Calculated properties

bare (111)-oriented aluminum surface, surface Al atom (bonded to 9 Al, and to Zr of the adsorbate; level with the adsorbate-free surface's top heavy atom; one of 2 alike) beside intact adsorbed ZrCl4, coverage = 0.91/nm2
functional: r2SCAN+rVV10
lower end of the Al–Al bond-length range: 2.78 angstrom
maximum Al–Al bond length: 2.91 angstrom
Al(surface)-Zr(adsorbate) bond distance: 2.89 angstrom

diamond cubic Si, interstitial Ti, total magnetic moment 2 μB for q = +2 and 3 μB for q = +1
functional: r2SCAN
remark: one charge would lose its carrier to a band; this level is far from its measurements; this method missed its lab check
(+2/+1) defect level above the top of the valence band: -0.11 eV
(+2/+1) defect level below the bottom of the conduction band: 0.88 eV
measured: Si (Fd-3m): defect level above the valence band 0.27 eV (for Ti, double donor (+/++), interstitial), defect level above the valence band 0.25 eV (for Ti, double donor, H180 level, usually assigned to interstitial Ti)

single O adatom on a freestanding 1T-SnS₂ monolayer
functional: dielectric-dependent range-separated hybrid r2SCAN
remark: the defect holds the carrier little better than the perfect sheet does; the same atoms are lower as another defect; one charge is never the lowest in HSE06 (negative U); such values missed their lab check
(+1/0) defect level above the top of the valence band: 0.08 eV
(+1/0) defect level below the bottom of the conduction band: 3.50 eV
ε(+1/0) vs. vacuum: -7.94 eV

hexafluorobutadiene adsorbed on 4H-SiC(0001), with one OH on each top Si atom, molecular adsorbate, areal density 1.02 nm⁻²
functional: r2SCAN+rVV10
remark: an idealized termination
net QTAIM charge of the adsorbate: -0.01 e
change in vacuum level on adsorption: 0.04 eV

an antiparallel bilayer of PtSe2 on HfSe2 sliding from AbC AcB to AbC BaC stacking, sites lettered from the bottom, anions in capitals, strained to a common lattice
functional: r2SCAN+rVV10
remark: not checked against measurements
a-axis lattice constant: 3.716 angstrom
in-plane biaxial strain of the HfSe₂ layer: -0.86 %
in-plane biaxial strain of the PtSe₂ layer: 0.78 %
Δ(V_vac,top − V_vac,bottom): -131.9 mV
2D ferroelectric polarization (half the magnitude of the out-of-plane dipole change per area on switching): 0.584 pC/m
interlayer binding energy (in AbC AcB stacking): 18.44 meV/Å²

NiAl (space group #221), surface step running in the [010] direction on the (100) facet with aluminum termination, stepped (501) surface, 14.3 Å terraces separated by unreconstructed monolayer-high steps, edge termination favored by PBEsol at the middle of the chemical potential range, least coordinated site Al with 8 neighbors, 0.5 Al atoms per period short of the bulk-plus-terrace count, evaluated for the Al atom having 8 neighbors in a 2.98 Å radius
functional: PBEsol
displacement u⊥ from the bulk lattice site (normal to the vicinal plane, positive outwards): -0.08 angstrom
average bond length change relative to bulk: -1.2 %

surface reaction HI(ads) → H(ads) + I(ads) on Co(0001)
functional: RPBE//rev-vdW-DF2
remark: not checked against measurements
energy of reaction with all species adsorbed separately: -1.99 eV

a-SiO₂ slab with 4.1 surface OH per nm², (cyclopentadienyl)tris(dimethylamido)hafnium adsorbed on a full inhibitor layer of (dimethylamino)trimethylsilane (bound by SiMe3(NMe2) + H* → SiC3H9* + C2H7N; 2.8 per nm²), less one molecule per cell,, 1.45 nm² surface unit cell
functional: r2SCAN+rVV10
remark: one patch of a glass that a learned potential made; the slab has a lower form
shortest hydrogen–oxygen distance, from the molecule to the surface: 2.47 angstrom
height of the precursor's Hf relative to the undisturbed layer's topmost non-H atom: 2.2 angstrom
Bader net charge of the adsorbate: 0.02 e

transformation of surface-bound Mo(NH)Br₃ into surface-bound Mo(HBr)NBr₂ on the Mo/N-terminated (001) facet of β-phase Mo₂N
functional: harmonic transition-state theory on RPBE//rev-vdW-DF2
remark: the program warned about an electronic state
200 °C forward rate constant, log10(k/s⁻¹): -7.7
300 °C forward rate constant, log10(k/s⁻¹): -3.9
400 °C forward rate constant, log10(k/s⁻¹): -1.2

isolated neutral Cu–Y diatomic system, lowest-energy electronic solution found, classical scattering integral over the repulsive part of the pair potential, energy as ECM
functional: scalar-relativistic ωB97M-V
remark: not checked against measurements
momentum transfer cross-section σmt at a collision energy of 100 eV: 3.84 Å²
momentum transfer cross-section σmt at a collision energy of 300 eV: 2.41 Å²
momentum transfer cross-section σmt at a collision energy of 1000 eV: 1.37 Å²
momentum transfer cross-section σmt at a collision energy of 3000 eV: 0.726 Å²

hydroxylated m-ZrO₂(1̄11), bridging OH coverage 4.5 nm⁻², tetrakis(dimethylamido)hafnium adsorbed on a full inhibitor layer of (dimethylamino)trimethylsilane (bound by SiMe3(NMe2) + H* → SiC3H9* + C2H7N; 3.0 per nm²), less one molecule per cell,, 1.33 nm² surface unit cell
functional: transition-state theory on optB88-vdW//r2SCAN+rVV10
remark: not checked against measurements; with estimated vibrations
log10 of the first-order rate constant for molecular desorption in s⁻¹ at 150 °C: 12.4

RuCp2 adsorbed on hydroxylated bixbyite Y2O3(111), with 3.1 bridging OH per nm², coverage 0.52 per nm², intact
functional: r2SCAN+rVV10
net QTAIM charge of the adsorbate: -0.05 e
change in vacuum level on adsorption: -0.21 eV

hydrogenated amorphous silicon carbide (a-SiC:H, 42 at.% H, Si₄₀C₄₄H₆₀ cell), reaction Si-C + NH3 → Si-NH2 + H-C of one molecule with one Si-C bond, at one 1.91 Å bond picked for a low transition state and for a low product, with the attacked Si bonded to 1 H and 3 C, and the leaving C to 1 H and 3 Si at angles of 101°, 103° and 131° to the bond
functional: rev-vdW-DF2 on r2SCAN+rVV10 geometries
remark: the same calculation in r2SCAN+rVV10 missed its lab check on reaction energies; the glass is a bond-switching model
energy of reaction from the separated gas molecule and glass, negative when energetically favored: -0.97 eV

cyclo[C(CHCH₂)CHCHCHCH] surface species on ruthenium (0001)
functional: rev-vdW-DF2
shortest C-Ru distance (adsorbate C, surface Ru): 2.15 angstrom
max. C-C bond length (adsorbate): 1.48 angstrom

1L PtSe₂ on 1L SnS₂ in parallel orientation with AbC BcA registry, registry given bottom first, anions in caps, strained to a shared lattice constant a
functional: HSE06-D3(BJ) on r2SCAN+rVV10 geometries
remark: not checked against measurements; sensitive to the layer spacing, which this method didn't relax
stacking energy relative to AbC AbC: 0.93 meV per unit cell

Si-terminated C54-TiSi₂(111) surface with one Si atom at 0.6 Å depth replaced by In, indices refer to a cell with a < b < c
functional: BEEF-vdW on rescaled rev-vdW-DF2 geometries
remark: the same calculation in rev-vdW-DF2 missed its lab check on pure metals; the clean surface is partly reconstructed
ΔE for host + InH₃(g) → host with In in place of one Si + 3/2 H₂(g) + Si(s): -1.50 eV
segregation energy relative to the equivalent site 4.4 Å below the surface (negative if this site is favored): -1.37 eV